Simulation summary

amorphous InGaO_x (In/Ga = 1/5), O atom (bonded to 3 Ga; 2.94 Å from the defect) at an O vacancy (charge +2; the missing O was bonded to 2 Ga; nearest metals Ga at 2.7 Å, Ga at 2.7 Å, Ga at 2.9 Å, Ga at 2.9 Å and Ga at 3.4 Å) by LAK on r2SCAN geometries (remark: such values missed their lab check; a learned potential made the glass; includes a lasting rearrangement of the glass) -> C_Q(¹⁷O) 5.37 MHz
non-crystalline In–Ga–Zn oxide with [In]:[Ga]:[Zn] = 2:1:2, O atom (bonded to 1 In, 1 Ga and 2 Zn; 3.73 Å from the defect) (the lower in coupling of 2 such) at an O vacancy (charge +2; the missing O was bonded to 2 In and 1 Zn; nearest metals In at 1.7 Å, In at 2.4 Å, Zn at 2.8 Å, Ga at 3.1 Å and Zn at 3.5 Å) by HSE06 on r2SCAN geometries (remark: such values missed their lab check; a learned potential made the glass) -> C_Q(¹⁷O) -1.70 MHz
non-crystalline In–Ga–Zn oxide with [In]:[Ga]:[Zn] = 2:1:3, O atom (neighbours Zn at 1.89 Å (which has 3 O), Zn at 1.89 Å (4 O), In at 2.00 Å (5 O); 2.52 Å from the defect) at an O vacancy holding one H (charge -1; as H on metal; the missing O was bonded to 2 In and 2 Zn; nearest metals Zn at 1.7 Å, In at 1.8 Å, Zn at 2.0 Å, In at 2.4 Å and In at 3.5 Å) by LAK on r2SCAN geometries (remark: such values missed their lab check; a learned potential made the glass; it may ionize in a larger cell; metals trap two of the electrons, and in HSE06 such forms are almost never as stable as charge +1) -> C_Q(¹⁷O) 4.27 MHz, quadrupolar asymmetry parameter ηQ 0.21
amorphous InGaO_x (In/Ga = 1/2), O atom (neighbours Ga at 1.88 Å (which has 5 O), In at 2.06 Å (6 O), In at 2.17 Å (6 O); 3.12 Å from the defect) at an O vacancy (charge 0; the missing O was bonded to 3 Ga; nearest metals Ga at 1.5 Å, Ga at 1.5 Å, Ga at 2.4 Å, Ga at 3.0 Å and Ga at 3.0 Å) by LAK on r2SCAN geometries (remark: such values missed their lab check; a learned potential made the glass) -> C_Q(¹⁷O) 3.24 MHz, quadrupolar asymmetry parameter ηQ 0.40
amorphous Ga-Zn oxide (Ga:Zn = 5:1), O atom (bonded to 2 Ga and 1 Zn; 3.14 Å from the defect) at interstitial H (charge +1; as a hydroxyl; nearest metals Ga at 2.4 Å, Ga at 2.4 Å, Ga at 2.8 Å, Zn at 2.9 Å and Ga at 3.0 Å) by r2SCAN (remark: such values missed their lab check; a learned potential made the glass) -> C_Q(¹⁷O) 5.44 MHz, quadrupolar asymmetry parameter ηQ 0.44
amorphous In-Ga-Zn oxide (In:Ga:Zn = 4:1:1), O atom (bonded to 2 In and 1 Ga; 3.97 Å from the defect) at an O vacancy (charge +2; the missing O was bonded to 4 In; nearest metals In at 2.2 Å, In at 2.5 Å, In at 2.5 Å, In at 2.6 Å and In at 3.1 Å) by HSE06 on r2SCAN geometries (remark: such values missed their lab check; a learned potential made the glass) -> C_Q(¹⁷O) 5.74 MHz
amorphous InGaO_x (In/Ga = 1/1), O atom (bonded to 4 In; 2.91 Å from the defect) at an O vacancy with one H 2.6 Å away (charge -1; as H on metal; the missing O was bonded to 2 In and 1 Ga; the metals nearest to the vacant site are Ga at 1.6 Å, In at 1.9 Å, In at 2.0 Å, Ga at 3.6 Å and In at 3.7 Å) by HSE06 on r2SCAN geometries (remark: such values missed their lab check; a learned potential made the glass; metals trap two of the electrons, and in HSE06 such forms are almost never as stable as charge +1) -> C_Q(¹⁷O) -3.93 MHz
amorphous In-Ga-Zn oxide (In:Ga:Zn = 1:3:2), O atom (bonded to 1 Ga and 3 Zn; 2.32 Å from the defect) at interstitial H (charge -1; as H on metal; nearest metals Ga at 1.6 Å, Zn at 2.3 Å, Zn at 2.4 Å, Ga at 2.7 Å and Zn at 3.1 Å) by r2SCAN (remark: such values missed their lab check; a learned potential made the glass; usually not the lowest form at this charge) -> C_Q(¹⁷O) 2.87 MHz, quadrupolar asymmetry parameter ηQ 0.82